the Ni-doped Σ3(110) twist grain boundary in bcc molybdenum (site of lowest segregation energy, one solute atom per 0.84 nm²) was studied in DFT (r2SCAN), where its r$_{min}$(Ni–Mo) measured from the solute equals 2.65 angstrom, its Bader charge on the Ni solute atom equals -0.51 e and its Voronoi polyhedral volume of the Ni solute atom equals 15.4 Å3.